Relaxed structures from a DFT study of interstitial N at the Si core of the basal 30° Shockley partial in SiC (P63mc)

They can include metastable forms and reference structures, such as a clean host or a free molecule. Learned potentials proposed many of the starting structures, and made any amorphous part.

The defect in the dipole's cell (C448NSi448, charge -1), relaxed in r2SCAN:
897
Lattice="19.1785 -20.1684 -0.681 18.2296 20.1684 0.7312 0 0 12.3107" pbc="T T T"
Si 26.149 -2.125 0.034
Si 11.869 0.265 0.043
C 19.037 -2.834 0.14
C 24.375 -2.791 0.111
Si 20.798 -2.197 0.101
C 15.392 -0.33 0.078
C 17.27 -17.958 0.206
Si 20.835 -17.332 0.206
C 20.894 -5.352 0.229
Si 19.103 -4.728 0.218
Si 15.489 -2.219 0.184
C 15.551 -15.437 0.293
C 20.888 -15.441 0.257
Si 19.113 -14.809 0.267
C 19.141 -12.913 0.294
C 24.502 -12.924 0.319
Si 15.584 -12.291 0.326
Si 20.926 -12.288 0.295
C 15.592 -10.405 0.324
C 20.932 -10.397 0.303
Si 17.369 -9.773 0.301
Si 22.715 -9.758 0.325
C 17.362 -7.88 0.28
C 22.706 -7.858 0.316
Si 15.583 -7.262 0.294
Si 20.919 -7.242 0.278
C 15.562 -5.376 0.265
C 26.263 -5.303 0.349
Si 13.782 -4.757 0.307
Si 24.464 -4.687 0.253
C 13.74 -2.863 0.271
Si 10.251 -2.318 0.336
C 13.805 -12.907 0.364
C 10.258 -10.391 0.424
C 26.288 -10.398 0.393
Si 12.037 -9.776 0.374
C 12.034 -7.893 0.353
Si 10.255 -7.287 0.415
Si 26.28 -7.2 0.395
C 10.251 -5.414 0.42
Si 28.071 -9.757 0.463
C 28.064 -7.847 0.496
Si 8.481 -4.785 0.496
C 8.488 -2.906 0.537
C 31.668 -5.347 0.628
Si 29.882 -4.663 0.593
Si 8.668 0.248 0.594
C 3.226 -2.845 0.677
C 29.882 -2.792 0.726
Si 5.001 -2.221 0.657
Si 31.701 -2.203 0.759
C 5.076 -0.327 0.755
Si 3.327 0.313 0.787
C 31.866 -0.304 0.875
Si 35.42 0.318 0.859
C 3.427 2.203 0.882
Si 7.05 2.789 0.943
Si 30.111 0.304 0.96
C 8.848 2.115 0.992
C 30.189 2.226 1.04
Si 33.735 2.84 0.976
C 7.09 4.686 1.002
Si 5.303 5.341 0.97
Si 7.112 7.866 1.047
Si 28.472 2.966 1.134
Si 10.697 5.299 1.126
Si 32.014 5.368 1.073
C 10.69 7.213 1.131
C 28.487 4.827 1.155
Si 26.708 5.421 1.226
C 26.708 7.3 1.223
Si 12.472 7.857 1.212
Si 28.488 7.902 1.167
C 12.465 9.756 1.227
Si 24.928 10.399 1.224
C 24.931 12.281 1.222
Si 25.022 0.408 1.341
C 24.976 2.294 1.266
Si 23.209 2.882 1.339
C 12.496 4.683 1.259
C 23.172 4.766 1.304
Si 16.076 5.35 1.325
Si 21.398 5.379 1.33
C 16.053 7.245 1.285
C 21.381 7.27 1.303
Si 17.828 7.877 1.303
Si 23.153 7.899 1.277
C 17.82 9.765 1.296
C 23.15 9.778 1.263
Si 14.248 10.393 1.271
Si 19.598 10.4 1.293
C 14.253 12.292 1.297
C 19.607 12.293 1.304
Si 12.468 12.933 1.269
Si 17.83 12.916 1.317
Si 23.161 12.908 1.271
C 23.178 14.792 1.305
Si 21.414 15.431 1.345
C 14.339 2.189 1.416
C 19.702 2.218 1.409
Si 12.523 2.786 1.352
Si 17.915 2.838 1.414
C 17.863 4.727 1.351
C 17.859 14.804 1.353
Si 16.085 15.438 1.36
C 16.142 17.332 1.428
Si 17.926 17.963 1.436
C 27.064 -2.69 1.512
C 23.306 -0.282 1.467
Si 19.8 0.322 1.511
C 18.006 19.859 1.511
Si 23.456 -2.169 1.62
C 18.053 -0.321 1.559
Si 14.451 0.298 1.592
C 19.932 -17.959 1.731
C 16.39 -2.846 1.724
C 21.7 -2.818 1.661
Si 18.146 -2.209 1.672
C 12.662 -0.352 1.69
Si 18.165 -17.33 1.751
C 18.215 -15.44 1.801
Si 16.445 -14.808 1.83
Si 21.793 -14.813 1.804
C 21.82 -12.914 1.832
Si 18.251 -12.29 1.837
C 18.26 -10.402 1.839
Si 20.039 -9.766 1.838
C 14.695 -7.882 1.843
C 20.03 -7.87 1.82
Si 18.248 -7.252 1.811
C 18.224 -5.364 1.771
C 23.583 -5.323 1.809
Si 16.441 -4.739 1.785
Si 21.781 -4.713 1.761
Si 12.828 -2.234 1.803
C 16.471 -12.914 1.857
Si 12.923 -12.279 1.912
Si 23.608 -12.288 1.855
C 12.928 -10.4 1.904
C 23.612 -10.391 1.871
Si 14.703 -9.774 1.865
Si 25.397 -9.747 1.923
C 25.391 -7.831 1.933
Si 12.914 -7.268 1.88
Si 23.6 -7.218 1.859
C 12.895 -5.38 1.863
Si 11.115 -4.759 1.942
Si 27.155 -4.58 1.881
C 11.067 -2.832 1.949
Si 9.366 -9.776 1.971
C 9.364 -7.899 1.96
Si 7.591 -7.277 2.021
C 7.6 -5.401 2.046
Si 28.956 -7.193 2.058
C 28.956 -5.284 2.09
Si 5.841 -4.75 2.109
Si 7.667 -2.259 2.12
Si 32.585 -4.722 2.189
C 5.879 -2.856 2.169
Si 2.352 -2.208 2.227
C 7.827 -0.367 2.198
C 32.647 -2.829 2.268
Si 34.434 -2.204 2.292
C 2.423 -0.313 2.304
Si 0.668 0.318 2.33
Si 6.026 0.288 2.283
Si 27.605 0.56 2.322
C 34.524 -0.307 2.387
Si 32.757 0.321 2.427
Si 4.344 2.821 2.437
Si 28.812 -2.182 2.456
C 29.223 -0.296 2.513
C 6.126 2.175 2.45
C 32.842 2.216 2.51
C 4.395 4.714 2.494
Si 9.78 2.729 2.621
Si 31.083 2.849 2.574
C 9.791 4.646 2.629
C 31.122 4.745 2.617
Si 8.001 5.312 2.564
C 8.008 7.224 2.591
C 27.602 2.38 2.691
Si 29.368 5.413 2.688
C 29.376 7.294 2.698
Si 9.793 7.855 2.66
C 9.787 9.759 2.69
C 25.953 -0.162 2.85
Si 25.839 2.922 2.795
C 25.821 4.798 2.781
Si 13.394 5.33 2.8
Si 24.051 5.401 2.829
C 13.376 7.23 2.764
C 18.72 7.256 2.848
C 24.041 7.286 2.812
Si 15.155 7.867 2.813
Si 20.493 7.886 2.842
Si 25.818 7.903 2.769
C 15.147 9.758 2.813
C 20.487 9.772 2.83
C 25.816 9.778 2.754
Si 11.567 10.401 2.757
Si 16.927 10.395 2.833
Si 22.264 10.403 2.808
C 11.565 12.309 2.792
C 22.271 12.291 2.812
Si 15.156 12.916 2.845
Si 20.498 12.915 2.844
Si 26.097 -2.016 2.904
C 11.606 2.135 2.894
C 22.353 2.237 2.903
Si 15.238 2.824 2.943
Si 20.574 2.85 2.934
C 15.19 4.713 2.864
C 20.524 4.739 2.881
Si 18.744 5.362 2.883
C 16.937 12.29 2.851
C 15.187 14.806 2.883
C 20.522 14.801 2.878
Si 18.754 15.436 2.901
Si 22.439 0.341 3.008
C 17.035 2.206 2.963
C 18.803 17.329 2.962
C 15.401 -0.334 3.122
C 20.692 -0.307 3.068
Si 17.147 0.311 3.075
C 19.046 -2.832 3.226
C 24.398 -2.764 3.194
Si 20.811 -2.195 3.192
C 17.27 -17.958 3.282
Si 20.836 -17.333 3.281
C 20.888 -15.441 3.333
Si 19.113 -14.81 3.344
C 15.562 -5.377 3.34
C 20.896 -5.349 3.31
Si 19.105 -4.727 3.298
Si 24.49 -4.664 3.345
C 13.741 -2.867 3.328
Si 15.49 -2.223 3.25
Si 11.79 0.255 3.291
C 15.552 -15.436 3.369
C 13.806 -12.906 3.441
C 19.141 -12.913 3.371
C 24.5 -12.921 3.396
Si 15.584 -12.291 3.402
Si 20.926 -12.288 3.372
C 15.593 -10.405 3.399
C 20.933 -10.396 3.38
Si 12.037 -9.777 3.449
Si 17.369 -9.773 3.378
Si 22.715 -9.757 3.402
C 12.034 -7.894 3.431
C 17.362 -7.88 3.356
C 22.706 -7.857 3.393
Si 15.583 -7.262 3.372
Si 20.92 -7.24 3.357
Si 13.783 -4.759 3.38
C 10.257 -10.391 3.502
C 26.29 -10.4 3.468
Si 28.071 -9.759 3.539
Si 10.254 -7.288 3.483
Si 26.295 -7.176 3.483
C 10.249 -5.417 3.49
C 26.302 -5.24 3.465
C 28.069 -7.849 3.575
Si 8.478 -4.791 3.585
C 8.475 -2.917 3.648
Si 10.229 -2.317 3.597
C 31.692 -5.362 3.705
Si 29.917 -4.688 3.676
C 3.225 -2.844 3.748
Si 5.002 -2.221 3.726
C 30.033 -2.819 3.826
N 27.458 -2.379 3.822
Si 31.782 -2.198 3.827
C 5.085 -0.326 3.798
Si 3.33 0.312 3.843
Si 8.593 0.263 3.843
Si 35.424 0.318 3.934
C 31.868 -0.296 3.962
Si 30.094 0.335 4.033
C 3.429 2.203 3.956
Si 7.036 2.804 4.028
Si 5.3 5.346 4.048
C 8.812 2.139 4.088
C 30.201 2.233 4.12
Si 33.736 2.841 4.05
C 7.082 4.696 4.08
Si 32.016 5.369 4.148
Si 7.112 7.865 4.123
C 10.217 -0.507 4.159
Si 28.47 2.92 4.217
C 28.484 4.8 4.237
Si 10.699 5.299 4.2
C 10.691 7.212 4.205
Si 28.487 7.903 4.245
C 12.502 4.688 4.33
Si 26.711 5.412 4.304
C 26.709 7.294 4.301
Si 12.474 7.853 4.287
C 12.468 9.75 4.301
C 23.151 9.777 4.34
Si 14.252 10.389 4.347
Si 24.928 10.399 4.301
C 24.932 12.282 4.298
Si 12.48 12.921 4.346
Si 23.161 12.909 4.346
Si 25.11 0.363 4.436
C 24.997 2.263 4.363
Si 12.536 2.797 4.423
Si 23.225 2.866 4.423
C 17.862 4.725 4.429
C 23.18 4.756 4.383
Si 16.075 5.348 4.403
Si 21.404 5.374 4.408
C 16.052 7.244 4.363
C 21.384 7.266 4.381
Si 17.828 7.876 4.381
Si 23.154 7.897 4.355
C 17.82 9.764 4.373
Si 19.598 10.399 4.371
C 14.262 12.285 4.373
C 19.608 12.292 4.382
Si 17.832 12.915 4.395
C 17.861 14.803 4.431
C 23.178 14.792 4.377
Si 16.089 15.437 4.436
Si 21.414 15.431 4.42
C 14.355 2.191 4.488
C 19.7 2.217 4.488
Si 17.913 2.836 4.493
C 16.146 17.332 4.502
Si 17.929 17.963 4.512
C 18.037 -0.319 4.64
C 23.357 -0.282 4.551
Si 19.794 0.321 4.592
C 18.008 19.859 4.589
C 21.738 -2.814 4.748
Si 23.518 -2.164 4.726
C 12.846 -0.367 4.746
Si 14.535 0.297 4.654
C 19.935 -17.96 4.808
Si 18.166 -17.332 4.828
C 18.221 -5.364 4.849
Si 21.789 -4.711 4.839
C 16.38 -2.842 4.802
Si 18.141 -2.208 4.751
C 18.216 -15.44 4.879
Si 16.444 -14.808 4.908
Si 21.789 -14.81 4.882
C 16.47 -12.913 4.934
C 21.818 -12.913 4.91
Si 18.251 -12.291 4.915
Si 23.607 -12.29 4.933
C 18.259 -10.402 4.917
C 23.611 -10.394 4.948
Si 14.707 -9.779 4.943
Si 20.039 -9.767 4.915
C 14.705 -7.895 4.92
C 20.029 -7.871 4.897
Si 18.246 -7.252 4.889
Si 23.603 -7.222 4.933
C 12.928 -5.42 4.94
C 23.587 -5.325 4.881
Si 16.436 -4.738 4.864
Si 12.873 -2.261 4.877
Si 12.924 -12.278 4.989
C 12.929 -10.399 4.982
Si 9.367 -9.772 5.05
Si 25.397 -9.753 4.995
C 9.366 -7.892 5.038
C 25.392 -7.841 5.004
Si 12.931 -7.288 4.958
Si 11.155 -4.838 5.016
C 11.167 -3.009 5.018
Si 7.59 -7.279 5.1
Si 28.99 -7.246 5.136
C 7.592 -5.405 5.126
Si 27.258 -4.717 5.072
C 29.026 -5.372 5.173
Si 5.831 -4.756 5.187
C 5.846 -2.869 5.249
C 27.48 -2.843 5.183
Si 7.603 -2.251 5.202
Si 32.601 -4.725 5.267
Si 2.359 -2.209 5.305
C 7.615 -0.357 5.298
C 32.681 -2.831 5.359
Si 29.202 -2.181 5.409
Si 34.457 -2.205 5.377
C 2.442 -0.313 5.38
Si 0.677 0.317 5.407
Si 5.929 0.304 5.374
C 34.538 -0.307 5.463
Si 32.779 0.326 5.495
C 6.102 2.189 5.53
Si 4.333 2.833 5.517
C 29.215 -0.28 5.575
C 32.85 2.219 5.588
Si 31.094 2.856 5.648
C 4.388 4.721 5.571
Si 8.002 5.312 5.641
Si 9.799 2.742 5.689
C 9.796 4.653 5.705
C 31.126 4.748 5.694
C 8.008 7.222 5.668
Si 9.794 7.851 5.736
C 27.6 2.356 5.768
Si 29.37 5.415 5.757
C 13.374 7.227 5.843
C 29.377 7.294 5.772
Si 25.819 7.902 5.845
C 9.791 9.753 5.766
C 25.817 9.779 5.832
Si 11.578 10.385 5.835
C 10.244 -0.516 5.898
Si 25.844 2.918 5.874
C 15.188 4.712 5.945
C 25.825 4.793 5.861
Si 13.392 5.326 5.881
Si 24.054 5.397 5.907
C 18.721 7.255 5.925
C 24.043 7.283 5.89
Si 15.154 7.864 5.891
Si 20.494 7.884 5.919
C 15.147 9.755 5.891
C 20.488 9.77 5.907
Si 16.928 10.393 5.911
Si 22.264 10.403 5.885
C 11.59 12.28 5.87
C 16.94 12.287 5.929
C 22.272 12.292 5.89
Si 15.161 12.912 5.922
Si 20.499 12.915 5.921
C 25.972 -0.302 5.977
C 11.637 2.154 5.953
C 17.032 2.206 6.045
C 22.356 2.231 5.982
Si 15.234 2.823 6.023
Si 20.577 2.847 6.011
C 20.527 4.737 5.958
Si 18.745 5.361 5.96
C 15.196 14.801 5.962
C 20.524 14.802 5.956
Si 18.756 15.436 5.979
C 18.807 17.331 6.04
C 20.703 -0.309 6.14
Si 22.455 0.336 6.079
Si 27.614 0.527 6.128
C 15.391 -0.33 6.233
Si 11.868 0.265 6.198
Si 17.142 0.312 6.172
C 19.05 -2.833 6.298
C 24.468 -2.803 6.3
Si 15.488 -2.219 6.34
Si 20.819 -2.198 6.265
C 17.272 -17.958 6.361
Si 20.834 -17.333 6.361
C 15.552 -15.436 6.448
C 20.887 -15.442 6.411
Si 19.112 -14.81 6.422
C 19.141 -12.914 6.449
Si 20.925 -12.289 6.45
C 17.361 -7.88 6.434
Si 15.582 -7.262 6.449
Si 20.92 -7.243 6.432
C 15.561 -5.377 6.42
C 20.896 -5.353 6.384
Si 19.106 -4.728 6.373
Si 24.493 -4.701 6.421
C 13.74 -2.863 6.426
Si 26.272 -2.145 6.372
C 13.805 -12.906 6.519
C 24.501 -12.927 6.473
Si 15.584 -12.291 6.482
C 15.592 -10.405 6.479
C 20.932 -10.398 6.457
C 26.288 -10.405 6.546
Si 12.038 -9.777 6.529
Si 17.369 -9.773 6.456
Si 22.715 -9.761 6.479
C 12.034 -7.894 6.509
C 22.706 -7.86 6.468
Si 13.782 -4.757 6.462
Si 10.25 -2.318 6.491
C 10.258 -10.392 6.579
Si 28.075 -9.773 6.619
Si 10.254 -7.287 6.57
Si 26.288 -7.231 6.569
C 10.25 -5.414 6.575
C 26.287 -5.343 6.551
C 28.074 -7.869 6.652
Si 8.481 -4.785 6.651
C 8.488 -2.906 6.692
Si 8.668 0.248 6.749
C 31.705 -5.365 6.786
Si 29.935 -4.715 6.75
C 3.224 -2.845 6.832
Si 5 -2.221 6.812
C 30.062 -2.827 6.907
Si 31.824 -2.2 6.922
C 5.075 -0.327 6.91
Si 3.326 0.313 6.942
C 31.907 -0.299 7.032
Si 35.426 0.319 7.014
C 3.426 2.203 7.037
Si 30.166 0.339 7.104
C 8.848 2.115 7.147
Si 7.05 2.788 7.098
Si 33.739 2.841 7.131
Si 5.303 5.339 7.125
C 30.21 2.24 7.196
C 7.09 4.685 7.156
Si 32.016 5.37 7.228
Si 7.112 7.862 7.201
Si 28.483 2.961 7.29
C 28.491 4.822 7.311
Si 10.697 5.298 7.281
C 10.69 7.21 7.285
Si 28.489 7.902 7.322
C 25 2.246 7.439
C 12.496 4.683 7.415
Si 26.712 5.417 7.381
C 16.053 7.245 7.441
C 26.709 7.296 7.378
Si 12.474 7.851 7.368
Si 23.155 7.896 7.432
C 12.47 9.747 7.384
C 23.151 9.776 7.418
Si 14.254 10.386 7.426
Si 19.599 10.399 7.449
Si 24.928 10.399 7.379
C 24.931 12.28 7.377
Si 12.487 12.914 7.424
Si 23.161 12.908 7.426
Si 25.083 0.34 7.535
Si 12.523 2.786 7.507
Si 23.225 2.861 7.5
C 17.863 4.726 7.506
C 23.183 4.752 7.461
Si 16.076 5.349 7.48
Si 21.405 5.372 7.486
C 21.384 7.264 7.459
Si 17.828 7.876 7.459
C 17.821 9.764 7.451
C 14.266 12.283 7.453
C 19.609 12.291 7.46
Si 17.833 12.914 7.473
C 17.863 14.802 7.51
C 23.178 14.792 7.46
Si 16.092 15.437 7.517
Si 21.414 15.431 7.501
C 23.344 -0.3 7.638
C 14.338 2.189 7.571
C 19.701 2.217 7.563
Si 17.915 2.837 7.569
C 16.154 17.332 7.59
Si 17.934 17.963 7.594
C 18.053 -0.321 7.712
Si 14.449 0.298 7.747
Si 19.801 0.321 7.664
C 18.01 19.859 7.667
C 21.733 -2.823 7.822
Si 18.145 -2.21 7.824
Si 23.513 -2.186 7.802
C 12.66 -0.352 7.845
C 19.932 -17.959 7.888
Si 18.166 -17.331 7.908
C 18.223 -5.366 7.924
Si 16.44 -4.74 7.939
Si 21.785 -4.718 7.914
C 16.389 -2.847 7.877
C 18.215 -15.44 7.957
Si 16.444 -14.809 7.987
Si 21.791 -14.815 7.959
C 16.47 -12.915 8.013
C 21.818 -12.917 7.987
Si 18.251 -12.291 7.992
Si 23.605 -12.294 8.009
C 18.259 -10.403 7.994
C 23.607 -10.4 8.026
Si 14.703 -9.774 8.021
Si 20.039 -9.768 7.992
C 14.695 -7.882 7.998
C 20.029 -7.873 7.973
Si 12.914 -7.268 8.035
Si 18.248 -7.253 7.965
Si 23.599 -7.232 8.013
C 12.894 -5.381 8.018
C 23.582 -5.338 7.959
C 27.228 -2.741 7.98
Si 12.827 -2.235 7.958
Si 12.924 -12.279 8.068
C 12.928 -10.4 8.06
Si 9.366 -9.776 8.127
Si 25.393 -9.766 8.078
C 9.364 -7.899 8.115
C 25.383 -7.865 8.088
Si 11.114 -4.759 8.097
Si 27.201 -4.667 8.079
C 11.066 -2.833 8.104
Si 7.591 -7.277 8.176
Si 28.971 -7.228 8.211
C 7.6 -5.401 8.201
C 28.988 -5.326 8.241
Si 5.841 -4.75 8.264
C 5.879 -2.856 8.324
Si 7.666 -2.259 8.275
Si 32.6 -4.725 8.353
Si 2.353 -2.209 8.385
Si 29.08 -2.171 8.371
C 7.827 -0.367 8.353
Si 6.026 0.288 8.438
C 32.68 -2.831 8.452
Si 34.458 -2.204 8.465
C 2.424 -0.313 8.46
C 34.535 -0.307 8.549
Si 0.669 0.318 8.488
Si 27.636 0.54 8.491
C 29.277 -0.296 8.64
Si 32.774 0.326 8.591
C 6.126 2.175 8.605
Si 4.344 2.821 8.592
C 4.394 4.713 8.649
C 32.85 2.218 8.669
Si 31.094 2.856 8.735
Si 8 5.311 8.72
C 8.008 7.221 8.746
C 27.618 2.364 8.849
Si 9.78 2.728 8.777
C 9.791 4.646 8.785
C 31.126 4.748 8.774
Si 29.37 5.414 8.843
Si 9.794 7.849 8.816
C 9.79 9.75 8.847
C 25.827 4.792 8.935
C 13.376 7.229 8.922
C 29.377 7.294 8.853
Si 25.819 7.903 8.923
C 25.816 9.778 8.909
Si 11.573 10.39 8.913
C 11.577 12.295 8.946
C 11.606 2.135 9.05
Si 25.851 2.916 8.951
C 15.189 4.713 9.02
C 20.525 4.737 9.036
Si 13.394 5.329 8.956
Si 18.744 5.361 9.037
Si 24.055 5.397 8.984
C 18.721 7.255 9.003
C 24.043 7.283 8.967
Si 15.155 7.865 8.97
Si 20.494 7.885 8.996
C 15.147 9.756 8.971
C 20.488 9.77 8.985
Si 16.928 10.393 8.99
Si 22.264 10.402 8.962
C 16.939 12.288 9.008
C 22.271 12.291 8.967
Si 15.16 12.913 9.002
Si 20.499 12.915 8.999
C 15.195 14.803 9.042
C 20.523 14.801 9.035
C 26.041 -0.253 9.095
C 17.033 2.206 9.117
C 22.351 2.231 9.055
Si 15.237 2.824 9.098
Si 20.573 2.848 9.086
Si 18.755 15.435 9.059
C 18.804 17.329 9.123
C 20.691 -0.31 9.217
Si 17.144 0.31 9.227
Si 22.441 0.335 9.159
Si 20.806 -2.199 9.337
C 15.399 -0.335 9.276
C 17.271 -17.958 9.441
Si 20.836 -17.333 9.437
Si 19.102 -4.729 9.45
C 19.041 -2.834 9.374
C 24.441 -2.789 9.379
Si 15.488 -2.223 9.403
Si 26.241 -2.127 9.397
Si 11.79 0.255 9.447
C 15.552 -15.437 9.527
C 20.888 -15.443 9.489
Si 19.112 -14.81 9.5
C 19.14 -12.915 9.527
Si 20.925 -12.29 9.527
C 20.931 -10.399 9.535
Si 17.369 -9.773 9.533
C 17.362 -7.88 9.511
C 22.702 -7.865 9.546
Si 15.583 -7.263 9.527
Si 20.917 -7.245 9.51
C 15.562 -5.377 9.494
C 20.891 -5.355 9.46
Si 13.783 -4.759 9.534
Si 24.478 -4.692 9.496
C 13.74 -2.868 9.482
C 13.806 -12.907 9.598
C 24.499 -12.924 9.551
Si 15.584 -12.291 9.558
C 15.592 -10.405 9.554
C 26.289 -10.408 9.625
Si 12.038 -9.776 9.605
Si 22.713 -9.764 9.557
C 12.034 -7.894 9.586
Si 10.254 -7.288 9.638
Si 26.283 -7.217 9.633
C 10.249 -5.417 9.645
C 26.277 -5.313 9.594
C 10.258 -10.39 9.657
Si 28.072 -9.767 9.696
C 28.067 -7.859 9.728
Si 8.478 -4.791 9.74
Si 29.899 -4.697 9.824
C 8.475 -2.917 9.803
Si 10.229 -2.317 9.752
C 31.68 -5.352 9.861
C 3.227 -2.844 9.905
C 29.948 -2.804 9.926
Si 5.003 -2.221 9.882
Si 31.757 -2.193 9.984
C 5.085 -0.326 9.954
Si 3.331 0.312 10
Si 8.594 0.263 9.999
C 31.864 -0.295 10.118
Si 35.425 0.319 10.097
C 3.429 2.203 10.112
Si 30.099 0.342 10.192
C 8.812 2.139 10.243
Si 7.036 2.804 10.183
Si 33.738 2.841 10.212
C 7.082 4.696 10.236
Si 5.299 5.344 10.204
C 10.217 -0.507 10.314
C 30.202 2.236 10.275
Si 32.016 5.369 10.308
Si 7.112 7.86 10.28
Si 28.471 2.924 10.376
C 28.485 4.803 10.391
Si 10.699 5.298 10.356
C 10.691 7.211 10.363
Si 12.473 7.854 10.445
Si 28.488 7.905 10.399
C 24.989 2.274 10.508
C 12.502 4.688 10.486
C 23.178 4.759 10.537
Si 26.713 5.417 10.457
C 16.052 7.244 10.519
C 21.383 7.267 10.536
C 26.71 7.297 10.454
Si 17.827 7.876 10.537
Si 23.154 7.898 10.509
C 12.467 9.752 10.461
C 17.82 9.765 10.53
C 23.151 9.778 10.495
Si 14.25 10.39 10.504
Si 19.598 10.399 10.527
Si 24.928 10.4 10.456
C 14.257 12.289 10.53
C 19.608 12.292 10.538
C 24.932 12.282 10.454
Si 12.475 12.925 10.502
Si 23.162 12.909 10.502
C 23.179 14.792 10.533
Si 25.097 0.383 10.593
C 14.355 2.191 10.643
C 19.697 2.217 10.64
Si 12.536 2.796 10.579
Si 17.911 2.836 10.647
Si 23.217 2.871 10.572
C 17.861 4.725 10.584
Si 16.074 5.348 10.558
Si 21.402 5.376 10.562
Si 17.831 12.915 10.552
C 17.861 14.803 10.589
Si 16.089 15.438 10.598
Si 21.414 15.431 10.576
C 23.344 -0.283 10.695
Si 19.787 0.321 10.74
C 16.149 17.332 10.674
Si 17.931 17.963 10.676
C 18.009 19.859 10.749
C 18.032 -0.32 10.791
Si 14.535 0.297 10.809
C 21.708 -2.819 10.89
Si 18.136 -2.209 10.901
Si 23.475 -2.172 10.863
C 12.846 -0.367 10.901
C 19.936 -17.96 10.965
Si 18.167 -17.331 10.986
C 18.216 -15.44 11.035
Si 21.789 -14.811 11.038
Si 18.246 -7.253 11.044
C 18.22 -5.364 11.003
C 23.572 -5.338 11.03
Si 16.435 -4.738 11.018
Si 21.778 -4.715 10.988
C 16.377 -2.843 10.955
C 27.185 -2.729 10.959
Si 12.873 -2.262 11.032
Si 16.445 -14.808 11.065
C 16.47 -12.913 11.091
C 21.817 -12.914 11.065
Si 12.924 -12.278 11.145
Si 18.251 -12.291 11.07
Si 23.605 -12.292 11.088
C 12.929 -10.398 11.138
C 18.259 -10.402 11.072
C 23.608 -10.397 11.105
Si 14.708 -9.779 11.098
Si 20.038 -9.768 11.07
C 14.706 -7.895 11.076
C 20.028 -7.872 11.052
Si 12.931 -7.288 11.113
Si 23.596 -7.23 11.087
C 12.928 -5.42 11.096
Si 27.179 -4.65 11.133
Si 9.367 -9.772 11.205
Si 25.393 -9.759 11.153
C 9.367 -7.891 11.193
C 25.383 -7.853 11.159
Si 11.155 -4.838 11.171
C 11.167 -3.009 11.174
Si 7.59 -7.278 11.255
Si 28.962 -7.213 11.289
C 7.593 -5.405 11.281
C 28.968 -5.315 11.316
Si 5.832 -4.756 11.343
Si 32.58 -4.719 11.429
C 5.847 -2.87 11.404
Si 7.604 -2.251 11.357
C 32.63 -2.827 11.517
Si 2.36 -2.209 11.462
Si 29.008 -2.159 11.463
Si 34.428 -2.204 11.536
C 7.616 -0.357 11.454
C 2.442 -0.313 11.536
Si 5.93 0.304 11.53
C 34.526 -0.308 11.622
Si 0.678 0.317 11.565
C 29.157 -0.269 11.697
Si 32.763 0.32 11.662
C 6.102 2.189 11.686
C 32.845 2.215 11.747
Si 4.334 2.833 11.673
C 4.388 4.721 11.727
Si 9.799 2.742 11.844
Si 31.087 2.849 11.812
Si 8.002 5.313 11.797
C 8.008 7.223 11.825
C 27.583 2.378 11.919
C 9.796 4.653 11.862
C 31.124 4.745 11.851
Si 29.37 5.417 11.913
C 29.377 7.296 11.927
Si 9.793 7.853 11.894
C 9.788 9.757 11.925
Si 25.831 2.942 12.019
C 25.82 4.809 12.011
Si 13.392 5.327 12.037
C 13.374 7.229 12
C 24.041 7.289 12.045
Si 15.153 7.866 12.047
Si 25.818 7.904 12
C 15.145 9.758 12.048
C 25.817 9.78 11.986
Si 11.569 10.398 11.991
Si 22.264 10.404 12.04
C 11.569 12.303 12.024
C 22.272 12.292 12.045
C 10.245 -0.516 12.054
C 25.92 -0.255 12.127
C 11.637 2.154 12.109
C 22.347 2.238 12.131
C 15.188 4.712 12.101
C 20.523 4.74 12.113
Si 18.743 5.362 12.114
Si 24.048 5.406 12.061
C 18.72 7.256 12.081
Si 20.493 7.887 12.074
C 20.488 9.772 12.062
Si 16.926 10.395 12.067
C 16.935 12.291 12.085
Si 15.153 12.917 12.08
Si 20.499 12.916 12.077
C 15.182 14.808 12.118
C 20.525 14.802 12.112
Si 18.756 15.436 12.136
Si 22.432 0.342 12.222
C 17.032 2.206 12.2
Si 15.234 2.823 12.179
Si 20.571 2.851 12.163
C 18.809 17.331 12.2
C 20.686 -0.309 12.287
Si 17.142 0.311 12.327
Si 27.578 0.553 12.28
